At the r2SCAN level, trigonal AlGa₂SbAs₂ [P3m1] (remark: doubtful: it includes the strain energy of another functional's geometry) shows a heat of formation of -0.40 eV atom⁻¹.

At the PBEsol level, rock-salt ScS [Fm3̄m] shows a heat of formation of -2.03 eV atom⁻¹. When ScS (Fm-3m) is measured, the formation enthalpy is -413 kJ/mol, or -2.14 eV/atom (NaCl type, 298 K).